Simulation summary

r2SCAN+rVV10 run on CrIrSe (Cmcm) finished: V/N = 17.7 A^3/atom
HSE12 run on Zr₆NiInGa (P6̄) finished: V/N = 20.8 A^3/atom
r2SCAN+SOC run on MoBiAs (C2/m) finished: formation enthalpy = 0.16 eV atom⁻¹
B1WC run on zinc-blende InSb (F4̄3m), at 3 GPa finished: theoretical minimum direct band gap = 0.704 eV [experimental value: InSb (ZnS type, F-43m) at ambient pressure: band gap 0.17 eV (298 K)]
PET-MAD-S 1.6 (machine-learned potential) run on ordered Sn₀.₁Ge₀.₃Si₀.₆ (I4̄m2), -2% uniaxial strain along [110] finished: ΔE vs. the undeformed cell = 2.272 meV/atom, uniaxial stress σ (positive in tension) = -1.639 GPa
PET-OMAD-S (machine-learned potential) run on InAlAsBi (Pmmn) finished: V/N = 23.9 A^3/atom
OFR2 run on GaAl4P2As3 (R3m) (remark: doubtful: it includes the strain energy of another functional's geometry) finished: formation enthalpy = -0.55 eV atom⁻¹
vdW-DF-cx run on MgScAu2Si2 (P-6m2) finished: lowest optical phonon frequency at Γ (imaginary shown as negative) = 76.41 1/cm